Computed values

At the r²SCAN+rVV10 level, a vacuum-separated ZrO2 (101) slab containing 6 cation planes and constructed from the tetragonal structure (space group P42/nmc) (indexing cell: 3.6 × 3.6 × 5.2 Å, surfaces: bare, defects per 45 Å² cell: 2 Sm_Zr and 1 V_O, dopant position: outermost cation layer) (remark: not checked against measurements) shows a Sm dopant solution energy vs. bixbyite Sm2O3 taken in and monoclinic ZrO2 expelled of -0.784 eV per Sm and a change in vacuum-level offset upon doping (face nearer the dopants minus far face) of -0.59 eV.